crystal; case; method; remark; maximum cross-section σ_max of the 1st of 2 O K-edge absorption peaks [Mb]; σ_abs at O K-edge peak 2 of 2 [Mb]
low-density a-InGaZnO4 model with ρ = 4.75 g·cm⁻³; O atom (neighbours Zn at 2.05 Å (which has 5 O), In at 2.18 Å (5 O), In at 2.21 Å (6 O), In at 2.31 Å (6 O)), quenched structure 1 without defects, reorganized into a lower-energy form, spectrum broadened by 1 eV, energy scale aligned using the measured ZnO peak; r2SCAN with half a core hole; "not checked against measurements; a learned potential made the glass"; 1.51; 0.90